| crystal | case | functional | remark | result |
|---|---|---|---|---|
| CNH adsorbed on Si/Ti-terminated C54-TiSi2(131) (axes a < b < c) | - | rev-vdW-DF2 | - | shortest C-Si distance (adsorbate C, surface Si) 1.89 angstrom; shortest C-Ti distance (adsorbate C, surface Ti) 2.30 angstrom; shortest N-Ti distance (adsorbate N, surface Ti) 2.12 angstrom; C-N bond length of the adsorbed species 1.43 angstrom; N-H bond length of the adsorbed species 1.03 angstrom |
| cyclic CCHCHCHCHCH adsorbed on the Si-terminated TiSi(210) surface (lattice parameters b < c < a) | - | rev-vdW-DF2 | - | shortest C-Si distance (adsorbate C, surface Si) 1.91 angstrom; shortest C-Ti distance (adsorbate C, surface Ti) 2.34 angstrom; length of the longest C-C bond within the adsorbed species 1.43 angstrom |
| atomic C adsorbed on Si-terminated TaSi2(10-12) | - | rev-vdW-DF2 | the surface itself rearranges | shortest C-Si distance (adsorbate C, surface Si) 1.83 angstrom; shortest C-Ta distance (adsorbate C, surface Ta) 2.02 angstrom |
| CHCHCCC on Ni/Si-terminated NiSi(111) | - | rev-vdW-DF2 | - | shortest C-Si distance (adsorbate C, surface Si) 1.86 angstrom; shortest C-Ni distance (adsorbate C, surface Ni) 2.00 angstrom; length of the longest C-C bond within the adsorbed species 1.45 angstrom; longest C-H bond length in the adsorbate 1.10 angstrom |
| adsorbed CH3C(CH2)CH3 on Si-terminated Mo5Si3(110) | - | rev-vdW-DF2 | - | shortest C-Si distance (adsorbate C, surface Si) 1.92 angstrom; length of the longest C-C bond within the adsorbed species 1.55 angstrom |
| cyclo[CCHCHCHCH] adsorbed on Si-terminated CoSi2(111) precovered with 16.1 Si per nm² | surface cell area 1.12 nm² | rev-vdW-DF2 | - | shortest C-Si distance (adsorbate C, surface Si) 1.89 angstrom; length of the longest C-C bond within the adsorbed species 1.52 angstrom; longest C-H bond length in the adsorbate 1.11 angstrom |
| CH2CHCH(ads) on Si-terminated MoSi2(112), tetragonal phase | - | rev-vdW-DF2 | - | shortest C-Si distance (adsorbate C, surface Si) 1.85 angstrom; shortest C-Mo distance (adsorbate C, surface Mo) 2.44 angstrom; C-H bond length of the adsorbed species 1.10 angstrom; length of the longest C-C bond within the adsorbed species 1.50 angstrom |
| surface-bound CCC on PtSi (011) in the b < a < c axis setting, Si-terminated | - | rev-vdW-DF2 | the surface itself rearranges | shortest C-Si distance (adsorbate C, surface Si) 1.86 angstrom; shortest C-Pt distance (adsorbate C, surface Pt) 2.32 angstrom; length of the longest C-C bond within the adsorbed species 1.40 angstrom |
| CF3/Si(100)-(2×1) with OH and H on opposite ends of each dimer and every OH on the same side of the row | adsorbed without dissociation, 0.85/nm² | r2SCAN+rVV10 | at best metastable, as a reacted form is lower in r2SCAN+rVV10; a bond of the surface opens | shortest adsorbate–surface C–Si distance 1.97 angstrom; largest C-F bond length change, adsorbed minus free molecule 0.050 angstrom |
| adsorbed CH3NCH2 on Si-terminated NbSi2(10-12) | - | rev-vdW-DF2 | - | shortest C-Si distance (adsorbate C, surface Si) 1.92 angstrom; shortest N-Si distance (adsorbate N, surface Si) 1.90 angstrom; shortest N-Nb distance (adsorbate N, surface Nb) 2.29 angstrom; longest C-H bond length in the adsorbate 1.11 angstrom; C-N bond length of the adsorbed species 1.48 angstrom |
| adsorbed CH2CHCHC on Si-terminated Mo3Si(110) | - | rev-vdW-DF2 | - | shortest C-Si distance (adsorbate C, surface Si) 1.90 angstrom; shortest C-Mo distance (adsorbate C, surface Mo) 2.06 angstrom; length of the longest C-C bond within the adsorbed species 1.47 angstrom; longest C-H bond length in the adsorbate 1.10 angstrom |
| cyclic C(CHCH3)CHCHCHCH adsorbed on Si-terminated NiSi2(111) | - | rev-vdW-DF2 | - | shortest C-Si distance (adsorbate C, surface Si) 2.01 angstrom; length of the longest C-C bond within the adsorbed species 1.53 angstrom |
| atomic C on the mixed Co/Si-terminated CoSi(100) surface | - | rev-vdW-DF2 | the surface itself rearranges | shortest C-Si distance (adsorbate C, surface Si) 1.81 angstrom; shortest C-Co distance (adsorbate C, surface Co) 1.97 angstrom |
| CH3CH2CH* on ScSi(010) (Sc/Si termination, cell with c < a < b) | - | rev-vdW-DF2 | - | shortest C-Si distance (adsorbate C, surface Si) 1.95 angstrom; shortest C-Sc distance (adsorbate C, surface Sc) 2.37 angstrom; shortest H-Sc distance (adsorbate H, surface Sc) 2.29 angstrom; longest C-H bond length in the adsorbate 1.12 angstrom; C-C bond length of the adsorbed species 1.54 angstrom |
| AlMe3 adsorbed on bare β-Si3N4(0001) | adsorbed without dissociation, 0.67/nm² | r2SCAN+rVV10 | the surface is metastable, as it has a lower form; at best metastable, as a reacted form is lower in r2SCAN+rVV10 | shortest adsorbate–surface C–Si distance 1.93 angstrom; shortest adsorbate–surface Al–N distance 1.87 angstrom; largest Al-C bond length change, adsorbed minus free molecule 0.237 angstrom; largest C-H bond length change, adsorbed minus free molecule 0.031 angstrom |
| chain-C6 adsorbed on Si-terminated MnP-type RhSi(011) (axes b < a < c) | chain-C6: a chain of bare carbon atoms | rev-vdW-DF2 | - | shortest C-Si distance (adsorbate C, surface Si) 1.79 angstrom; shortest C-Rh distance (adsorbate C, surface Rh) 2.08 angstrom; length of the longest C-C bond within the adsorbed species 1.43 angstrom |
| CCC(ads) on Si-terminated WSi2(112), tetragonal phase | - | rev-vdW-DF2 | the surface itself rearranges | shortest C-Si distance (adsorbate C, surface Si) 1.78 angstrom; shortest C-W distance (adsorbate C, surface W) 2.33 angstrom; length of the longest C-C bond within the adsorbed species 1.36 angstrom |
| C2H2 adsorbed on δ-Ni2Si(100) (b < a < c setting) with Ni termination | - | rev-vdW-DF2 | - | shortest C-Si distance (adsorbate C, surface Si) 1.99 angstrom; shortest C-Ni distance (adsorbate C, surface Ni) 2.04 angstrom; C-H bond length of the adsorbed species 1.10 angstrom; C-C bond length of the adsorbed species 1.41 angstrom |
| surface-bound CHCCH on IrSi (011) in the b < a < c axis setting, Si-terminated | - | rev-vdW-DF2 | - | shortest C-Si distance (adsorbate C, surface Si) 1.91 angstrom; shortest C-Ir distance (adsorbate C, surface Ir) 2.10 angstrom; C-H bond length of the adsorbed species 1.10 angstrom; length of the longest C-C bond within the adsorbed species 1.48 angstrom |
| CNH adsorbed on Si-terminated ZrSi2(021) (axes c < a < b) | - | rev-vdW-DF2 | - | shortest C-Si distance (adsorbate C, surface Si) 1.79 angstrom; shortest C-Zr distance (adsorbate C, surface Zr) 2.26 angstrom; shortest N-Si distance (adsorbate N, surface Si) 1.82 angstrom; shortest N-Zr distance (adsorbate N, surface Zr) 2.42 angstrom; C-N bond length of the adsorbed species 1.39 angstrom; N-H bond length of the adsorbed species 1.03 angstrom |